Computed values

* B6 Nb5 (space group Cmmm), C in dilute solid solution: r2SCAN enthalpy of solution of C substituting for B 1.05 eV, solution energy of C on the B site at saturation 1.48 eV, change in supercell volume on replacing one boron atom with carbon -2.0 Å³